DFT results

transition-state theory on optB88-vdW//r2SCAN+rVV10 run on bare W(110), W(CO)6 adsorbed, 1.13 nm² cell (remark: not checked against measurements; the adsorbed molecule has a nearly broken bond) finished: Arrhenius activation energy of molecular desorption (250 °C) = 4.46 eV, log10 of the rate constant of molecular desorption in s⁻¹ (150 °C) = -33.3, log10 of the rate constant of molecular desorption in s⁻¹ (250 °C) = -23.1, log10 of the rate constant of molecular desorption in s⁻¹ (350 °C) = -16.2, log10 of the rate constant of molecular desorption in s⁻¹ (450 °C) = -11.3